According to PBEsol in Quantum ESPRESSO on r2SCAN+rVV10 geometries, a zero-bias junction of w-Al₀.₆₇Sc₀.₃₃N(0001) with N-terminated NbN(111) on both sides (idealized single-domain stack with sharp interfaces, film of 8 cation planes with minority cations ordered in zigzag chains, its in-plane lattice imposed on NbN (NaCl prototype)) (remark: the same calculation in HSE06 missed its lab check; the electrode is strained by up to 5.0%; an electrode reconstructed) has an n-type SBH (polarization away from the interface) of 1.40 eV, an electron SBH at the interface on the head side of the polarization vector of 1.29 eV, a hole Schottky barrier height with polarization pointing away from the interface of 1.46 eV and a Φp (P pointing toward the interface) of 1.57 eV.